r²SCAN+rVV10 run on SiO2(101) (α-cristobalite, single SiOH: 4.9 nm⁻²), surface O atom (bonded to H and Si, and to Ge of the adsorbate; donating an H bond to O; level with the adsorbate-free surface's top heavy atom) beside intact adsorbed GeCl2, θ = 0.61 nm⁻² finished: length of the O–H bond = 0.98 Å, length of the O–Si bond = 1.67 Å, length of the O-Ge bond to the adsorbed species = 2.15 Å, H···O hydrogen-bond length (as donor) = 2.14 Å